1. Cu3Au(111) deposited on TiO2(110) (rutile type): r2SCAN+rVV10 (remark: this method failed a lab check: a work of adhesion's change between two substrates) work of separation W_sep 0.75 J m⁻², work of adhesion (limited to the metal's work of cohesion) 0.75 J m⁻², Young's contact angle 123 degrees
2. orthorhombic CdP2(100)/cubic Cu3VS4(100) interface: r2SCAN+rVV10 work of separation W_sep 0.64 J m⁻², interface dipole -1.00 eV
3. I41md NbP(001) on F-43m AlSb(110): r2SCAN+rVV10 (remark: this method failed a lab check: work of separation) work of separation W_sep 1.00 J m⁻²
4. SiO2(100) [I-42d]/orthorhombic Zn2SnO4(010) [spinel (110)] interface: r2SCAN+rVV10 work of separation W_sep 1.88 J m⁻², interface dipole 1.62 eV
5. cubic ZnTe(110)/trigonal SiO2(01-11) interface: r2SCAN+rVV10 work of separation W_sep 0.15 J m⁻², closest atomic contact across the interface 3.39 Å, interface dipole 0.04 eV
6. Cmcm YSi(010) on Cm B4C(010): r2SCAN+rVV10 (remark: this method failed a lab check: work of separation) work of separation W_sep 2.43 J m⁻²
7. P4/nmm TmOI(001) on R-3 Ba2BiSbO6(01-12): r2SCAN+rVV10 work of separation W_sep 0.30 J m⁻², interface dipole -0.25 eV
8. TiN(001) deposited on B-terminated aluminium diboride-type YB2(0001): r2SCAN+rVV10 (remark: this method failed its lab check) work of separation W_sep 3.46 J m⁻², work of adhesion (limited to the metal's work of cohesion) 3.09 J m⁻², Young's contact angle 0 degrees